First-principles data

formula, symmetry, method, remark, formation energy [eV per atom]
Al3 Ni2 W1, P4/mmm, r²SCAN+rVV10, doubtful: it includes the strain energy of another functional's geometry, -0.43
In1 O4 V1, I41/amd, r²SCAN+D3(BJ)-ATM, -, -2.23